| formula | symmetry | method | result |
|---|---|---|---|
| CaIn2O4 | Fd-3m | the study of doping limits (r2SCAN, against HSE06's band edges) | CBM energy minus n-type Fermi-level pinning energy -0.35 eV; p-type pinning energy relative to the VBM 1.99 eV |
| Ge2SeS | Pmc2_1 | the study of doping limits (r2SCAN+rVV10, against HSE06's band edges) | CBM energy minus n-type Fermi-level pinning energy 0.59 eV |
| LaZnPO | P4/nmm | the study of doping limits (r2SCAN+rVV10, against HSE06's band edges) | CBM energy minus n-type Fermi-level pinning energy 0.00 eV; p-type pinning energy relative to the VBM 0.06 eV; lower of the n-type and p-type doping limits 0.00 eV |
| CuBe2GaTe4 | I-42m | the study of doping limits (r2SCAN, against HSE06's band edges) | CBM energy minus n-type Fermi-level pinning energy 0.75 eV; p-type pinning energy relative to the VBM 0.01 eV; larger of the n-type and p-type doping limits 0.75 eV |
| Cd4Te3Se | Pmm2 | the study of doping limits (r2SCAN+rVV10, against HSE06's band edges) | CBM energy minus n-type Fermi-level pinning energy -0.47 eV; p-type pinning energy relative to the VBM -0.21 eV; lower of the n-type and p-type doping limits -0.47 eV |
| YAlN2 | Pna2_1 | the study of doping limits (r2SCAN, against HSE06's band edges) | CBM energy minus n-type Fermi-level pinning energy -0.31 eV; p-type pinning energy relative to the VBM 0.30 eV |
| Bi2OSe2 | P4/nmm | the study of doping limits (r2SCAN+rVV10, against HSE06's band edges) | CBM energy minus n-type Fermi-level pinning energy 0.02 eV; p-type pinning energy relative to the VBM 0.11 eV |
| Ga4SnSb2Se | I-42m | the study of doping limits (r2SCAN+rVV10, against HSE06's band edges) | CBM energy minus n-type Fermi-level pinning energy 0.41 eV; p-type pinning energy relative to the VBM 0.15 eV |
| Pb2La2O7 | Fd-3m | the study of doping limits (r2SCAN, against HSE06's band edges) | CBM energy minus n-type Fermi-level pinning energy -0.14 eV; p-type pinning energy relative to the VBM 0.99 eV |
| wurtzite-derived Mg2SbN3 | Cmc21 | the study of doping limits (r2SCAN+rVV10, against HSE06's band edges) | CBM energy minus n-type Fermi-level pinning energy -0.61 eV; p-type pinning energy relative to the VBM 0.83 eV; lower of the n-type and p-type doping limits -0.61 eV |
| AgZn2BO4 | I-42m | the study of doping limits (r2SCAN, against HSE06's band edges) | CBM energy minus n-type Fermi-level pinning energy 1.205 eV; p-type pinning energy relative to the VBM 0.22 eV |
| Ag2HgSe2 | P2_1/c | the study of doping limits (r2SCAN, against HSE06's band edges) | CBM energy minus n-type Fermi-level pinning energy -0.23 eV |